Computed values

PF3 adsorbed on Rh(111) precovered with 4.0 I per nm² (1.01 nm² cell) was studied in r2SCAN+rVV10//rev-vdW-DF2 (remark: the same calculation in rev-vdW-DF2 missed its lab check on clean surfaces; the slab's lower magnetic state isn't used), where its adsorbate binding energy (negative = attractive) equals -2.17 eV and its adsorption energy difference from the bare surface (positive if weaker) equals 0.10 eV.

Within PBEsol on rescaled r2SCAN geometries, a free-standing [0001] NW (diameter 0.56 nm) of Pd2Si (P-62m) (6 atoms/cell, cell formula Pd4Si2) (remark: partly reconstructed from the ideal cut) is found to have an electronic density of states at the Fermi energy, N(EF) of 0.740 states/(eV atom).

Within transition-state theory on optB88-vdW//r2SCAN+rVV10, the reaction O-[C5H13O2Si]* + Ru(EtCp)2 → O-Ru(EtCp)* + [C5H13O2Si]EtCp (Ru(EtCp)2 = bis(ethylcyclopentadienyl)ruthenium) at a full inhibitor layer of trimethoxy(propyl)silane (bound by Si(nPr)(OMe)3 + H* → SiC5H13O2* + CH4O; 1.8 per nm²) on TiN(111), with a full layer of O in the places of the next N, and H on one O in three (1.62 nm² cell, gas at 10 Pa) (remark: not checked against measurements; a surface atom is drawn up, over an unknown barrier; from a constrained structure, not a true saddle; other bonds change too; with estimated vibrations) is found to have a lg(k/s⁻¹) for the reaction starting from the adsorbed state, 250 °C of -44.3.

Within r2SCAN ΔSCF on r2SCAN+rVV10 geometries, a surface Zn atom (bonded to 3 O, and to N of the adsorbate; 0.7 Å below the adsorbate-free surface's top heavy atom) beside the adsorbed product of the step O-H* + Hf(NMe2)4 → O-Hf(NMe2)3* + HNMe2 on hydroxylated (0001) surface of wurtzite ZnO with 5.6 bridging OH groups per nm² (0.92 nm⁻² coverage) (remark: its lab check passed, but had no case like this; the slab has an unscreened polarization field; the product may have lower forms) is found to have a core-hole screening contribution to the Zn 2p3/2 BE shift relative to the substrate signal of 0.32 eV.